Computed values

Ta2Nb2MoP5 (P-6m2), neutral native Ta interstitial (Ta(i)), 30-atom supercell by r²SCAN → D(E) averaged from about 0.4 eV below to about 0.4 eV above EF 0.356 states/eV per atom
EuGa2Al2 (I4/mmm) by HSE06 → computed electronic band gap 0.00 eV